First-principles data

| formula | symmetry | theory | G0W0 quasiparticle lifetime of electrons 2 eV above the Fermi level [fs] | G0W0 electron inelastic scattering length at 2 eV [nm] | G0W0 electron inelastic scattering length at 5 eV [nm] | G0W0 hole lifetime at 2 eV [fs] | G0W0 hole inelastic mean free path at 2 eV [nm] |
|---|---|---|---|---|---|---|---|
| Nb$_{2}$NiAs | P2$_{1}$/m | G₀W₀@r2SCAN | 7.2 | 1.7 | 0.6 | 5.2 | 0.9 |
| YRh | Cmcm | G₀W₀@r2SCAN | 7.53 | 2.9 | 0.7 | 4.2 | 1.1 |
| BaSbAs | P2$_{1}$/m | G₀W₀@r2SCAN | 7.1 | 5.1 | 1.3 | 2.8 | 1.3 |
| Mo$_{3}$B$_{2}$ | P4/mbm | G₀W₀@r2SCAN | 6.9 | 2.2 | 0.9 | 10.9 | 5.4 |